Simulation summary

Crystal & Space group & System & Method & Remark & Result \\
\hline
Ag$_{2}$ZnSnS$_{3}$Se & Cm & - & PET-OMAD-S+D3(BJ) (machine-learned potential) & - & bulk modulus 65 GPa \\
Mg$_{2}$ZnAs$_{2}$ & P3m1 & (0001) in-plane biaxial strain of -2.25%, no out-of-plane cell relaxation & r2SCAN & - & calculated band gap 1.01 eV \\
CoRuPd$_{2}$Si$_{2}$ & P$\bar{4}$m2 & - & PET-OMat-S (machine-learned potential) & doubtful: the cell and its end members may not have kept one structure & energy of mixing from CoPdSi and RuPdSi in the P4/nmm structure -10.57 meV/atom \\
TeICl & P1 & - & LDA & - & calculated smallest direct gap 0.887 eV \\